Calculated properties

Task: estimate the r²SCAN result for AgCuB2S4 [I-4].
Answer: CBM effective mass 0.52 m_0

Task: estimate the r²SCAN+D3(BJ) result for KZn2BO3Br2 [R32].
Answer: CBM effective mass 0.44 m_0